First-principles data

| crystal | system | method | remark | reaction energy (electronic) [eV] | reaction free energy at 200 °C with each gas at 1 bar [eV] | reaction free energy at 300 °C with each gas at 1 bar [eV] | reaction free energy at 400 °C with each gas at 1 bar [eV] |
|---|---|---|---|---|---|---|---|
| reaction 3 AlH3(N(CH3)3)(g) + 1/2 [Cu(Me-amd)]2(g) → CuAl2(s) + AlH2(Me-amd)(g) + 3 N(CH3)3(g) + 7/2 H2(g) | Me-amd: N,N'-dimethylacetamidinate | optB88-vdW//rev-vdW-DF2 | this method missed its lab check, putting depositions too far uphill | -1.11 | -3.79 | -4.30 | -4.82 |
| reaction 23 Mo(s) + Mo(CH2CHCHCH2)3(g) → 12 Mo2C(s) + 9 H2(g) | - | rev-vdW-DF2 | this method missed its lab check, putting depositions too far uphill | -8.27 | -14.92 | -15.85 | -16.83 |
| reaction Co(Me-amd)2(g) → Co(s) + 2 CH3CN(g) + C2H4(g) + 2 HCN(g) + 3 H2(g) | Me-amd: N,N'-dimethylacetamidinate | optB88-vdW//rev-vdW-DF2 | this method missed its lab check, putting depositions too far uphill | 4.74 | -0.88 | -1.85 | -2.82 |
| reaction Rh(acac)(CO)2(g) + 3/2 N2H4(g) → Rh(s) + 3 HCN(g) + 4 CO(g) + 5 H2(g) | acac: acetylacetonate | r2SCAN+rVV10//rev-vdW-DF2 | this method missed its lab check, putting depositions too far uphill | 8.99 | 1.11 | -0.22 | -1.55 |
| reaction 2 TiAl(s) + TiCl4(g) → TiAl2(s) + 2 TiCl2(s) | - | RPBE//rev-vdW-DF2 | this method missed its lab check, putting depositions too far uphill | 0.27 | 1.49 | 1.73 | 1.96 |
| reaction Mo(N(CH3)2)4(g) + 2 N2H4(g) → Mo(s) + 8 HCN(g) + 12 H2(g) | - | r2SCAN+rVV10//rev-vdW-DF2 | this method missed its lab check, putting depositions too far uphill | 14.35 | 0.18 | -2.13 | -4.48 |
| reaction Ru(dmpd)2(g) + 14 HCOOH(g) → Ru(s) + 28 CO(g) + 25 H2(g) | dmpd: 2,4-dimethylpentadienyl | RPBE//rev-vdW-DF2 | this method missed its lab check, putting depositions too far uphill | 29.98 | -1.56 | -6.80 | -12.07 |
| reaction TiCl4(g) + 5/2 SiHCl3(g) + 3/2 H2(g) → TiSi(s) + 3/2 SiCl4(g) + 11/2 HCl(g) | - | RPBE//rev-vdW-DF2 | this method missed its lab check, putting depositions too far uphill | 4.41 | 3.26 | 3.03 | 2.80 |
| reaction 3 [Al(N(CH3)2)3]2(g) + 4 Ti(CH3)Cl3(g) → TiAl2(s) + 4 Al(N(CH3)2)2(CH3)(g) + 3 TiCl4(g) + 10 CH3NCH2(g) + 5 H2(g) | - | optB88-vdW//rev-vdW-DF2 | this method missed its lab check, putting depositions too far uphill | 19.47 | 5.95 | 3.53 | 1.11 |
| reaction MoH2Cp2(g) + 2 SiH2I2(g) → MoSi2(s) + CpH(g) + 5/2 C2H2(g) + 5/2 H2(g) + 4 I(g) | - | RPBE//rev-vdW-DF2 | this method missed its lab check, putting depositions too far uphill | 9.91 | 5.50 | 4.63 | 3.75 |
| reaction RuH2(PF3)4(g) + Al(CH3)3(g) + 1/2 H2(g) → RuAl(s) + 4 PF3(g) + 3 CH4(g) | - | optB88-vdW//rev-vdW-DF2 | this method missed its lab check, putting depositions too far uphill | -1.02 | -3.92 | -4.51 | -5.09 |
| reaction Co(iPr-amd)2(g) + 2 SiH4(g) → CoSi2(s) + 2 CH3CCH(g) + 4 CH3CN(g) + C2H4(g) + 9 H2(g) | iPr-amd: N,N'-diisopropylacetamidinate | rev-vdW-DF2 | this method missed its lab check, putting depositions too far uphill | 8.59 | -2.19 | -4.06 | -5.94 |
| reaction Ni(dmap)2(g) + Si2H6(g) → NiSi2(s) + CH3N(CH3)CH2C(CH3)O(g) + CH3CHCH2(g) + CH3NCH2(g) + 3 H2(g) + H2O(g) | dmap: 1-dimethylamino-2-propoxide | optB88-vdW//rev-vdW-DF2 | this method missed its lab check, putting depositions too far uphill | 0.39 | -3.76 | -4.54 | -5.32 |
| the reaction Ti(CH3)Cl3(g) + 7/6 Si3H8(g) → TiSi2(s) + 3/2 SiCl2(g) + 25/6 H2(g) + CH4(g) | - | optB88-vdW//rev-vdW-DF2 | this method missed its lab check, putting depositions too far uphill | 0.88 | -1.50 | -1.96 | -2.42 |
| the reaction Co(CO)3(NO)(g) + SiHCl3(g) + 7/2 H2(g) → CoSi(s) + 3 CO(g) + 3 HCl(g) + NH3(g) + H2O(g) | - | rev-vdW-DF2 | this method missed its lab check, putting depositions too far uphill | 0.68 | -0.84 | -1.21 | -1.57 |
| reaction WOCl4(g) + 10 SiH3Cl(g) → WSi2(s) + 7 SiCl2(g) + SiO(g) + 15 H2(g) | - | rev-vdW-DF2 | this method missed its lab check, putting depositions too far uphill | 7.45 | -0.46 | -1.92 | -3.40 |
| reaction Ir(CH2CHCH2)3(g) + 1/2 [Al(N(CH3)2)3]2(g) → IrAl(s) + 3 CH3CHCH2(g) + 3 HCN(g) + 3 CH4(g) | - | r2SCAN+rVV10//rev-vdW-DF2 | this method missed its lab check, putting depositions too far uphill | 1.73 | -4.70 | -5.91 | -7.11 |
| the reaction 3 Ni(CH2CHCH2)2(g) + H2(g) + SiH4(g) → Ni3Si(s) + 6 CH3CHCH2(g) | - | RPBE//rev-vdW-DF2 | this method missed its lab check, putting depositions too far uphill | -6.77 | -7.51 | -7.77 | -8.01 |
| reaction Ru(acac)3(g) → Ru(s) + 27/4 C(s) + 3 CO2(g) + 21/4 CH4(g) | acac: acetylacetonate | r2SCAN+rVV10//rev-vdW-DF2 | this method missed its lab check, putting depositions too far uphill | -4.12 | -9.11 | -10.05 | -10.97 |
| the reaction 10 Al(CH3)2Cl(g) + TiF4(g) + 7/2 H2(g) → TiAl(s) + 4 Al(CH3)2F(g) + 5 Al(CH3)Cl2(g) + 7 CH4(g) | - | optB88-vdW//rev-vdW-DF2 | this method missed its lab check, putting depositions too far uphill | -4.38 | -4.00 | -4.03 | -4.06 |
| the reaction 49/6 NiAl(s) + Ni(tmeda)Cl2(g) → 11/6 Ni5Al3(s) + 2/3 AlCl3(s) + 2 AlN(s) + 2 C(s) + 4 CH4(g) | tmeda: tetramethylethylenediamine | RPBE//rev-vdW-DF2 | this method missed its lab check, putting depositions too far uphill | -7.10 | -9.17 | -9.52 | -9.86 |
| the reaction 2 TaBr5(g) + 13/2 [AlH(CH3)2]2(g) → Ta2Al(s) + 5 Al(CH3)3(g) + 4 Al(CH3)2Br(g) + 3 Al(CH3)Br2(g) + 13/2 H2(g) | - | RPBE//rev-vdW-DF2 | this method missed its lab check, putting depositions too far uphill | -0.85 | -8.51 | -9.99 | -11.46 |
| the reaction 3 NbSi2(s) + NbH3Cp2(g) → 4 NbC(s) + 6 SiC(s) + 13/2 H2(g) | - | optB88-vdW//rev-vdW-DF2 | this method missed its lab check, putting depositions too far uphill | -5.25 | -9.25 | -9.82 | -10.40 |
| reaction TiBr4(g) + 7/4 N2H4(g) → TiN(s) + 3/4 N2(g) + 4 HBr(g) + NH3(g) | - | rev-vdW-DF2 | this method missed its lab check, putting depositions too far uphill | -0.14 | -2.53 | -2.91 | -3.29 |
| the reaction RuCl2(CO)3(g) + 3 [Al(CH3)2Cl]2(g) → RuAl2(s) + 4 Al(CH3)Cl2(g) + 3 CO(g) + 8 CH3(g) | - | r2SCAN+rVV10//rev-vdW-DF2 | this method missed its lab check, putting depositions too far uphill | 15.70 | 6.95 | 5.35 | 3.78 |
| reaction SiH3N(CH3)2(g) → 1/4 Si3N4(s) + 1/4 SiC(s) + H2(g) + 7/4 CH4(g) | - | optB88-vdW//rev-vdW-DF2 | not checked against measurements | -3.00 | -3.87 | -4.04 | -4.19 |
| reaction 2 RhH(PF3)4(g) + 9 Al(CH3)3(g) + 7/2 H2(g) → Rh2Al9(s) + 8 PF3(g) + 18 CH3(g) + 9 CH4(g) | - | optB88-vdW//rev-vdW-DF2 | this method missed its lab check, putting depositions too far uphill | 24.94 | 11.18 | 8.58 | 6.05 |
| reaction 1/2 [ScCl3]2(g) + 3 [AlI3]2(g) + 6 H2(g) → Al3Sc(s) + 3 AlClI2(g) + 12 HI(g) | - | RPBE//rev-vdW-DF2 | this method missed its lab check, putting depositions too far uphill | 13.17 | 8.64 | 7.80 | 6.98 |
| the reaction Ru(acac)3(g) + SiCl4(g) + 25/2 H2(g) → RuSi(s) + 15/2 C2H4(g) + 4 HCl(g) + 6 H2O(g) | acac: acetylacetonate | rev-vdW-DF2 | this method missed its lab check, putting depositions too far uphill | 2.36 | -0.18 | -0.96 | -1.69 |
| reaction Ir(C2H4)2(acac)(g) + 1/2 chd(g) → Ir(s) + Hacac(g) + 1/2 C6H6(g) + 2 C2H4(g) | Hacac: acetylacetone (enol), acac: acetylacetonate, chd: 1,3-cyclohexadiene | RPBE//rev-vdW-DF2 | this method missed its lab check, putting depositions too far uphill | -0.84 | -2.51 | -2.82 | -3.13 |
| reaction Al(CH3)3(g) + 1/3 [CuCl]3(g) → Cu(s) + Al(CH3)2Cl(g) + CH3(g) | - | RPBE//rev-vdW-DF2 | this method missed its lab check, putting depositions too far uphill | 0.51 | 0.02 | -0.06 | -0.15 |
| the reaction NbBr5(g) + 13/4 SiH2Cl2(g) → NbSi2(s) + 5/4 SiBr4(g) + 13/2 HCl(g) | - | r2SCAN+rVV10//rev-vdW-DF2 | this method missed its lab check, putting depositions too far uphill | 3.35 | 1.36 | 0.98 | 0.59 |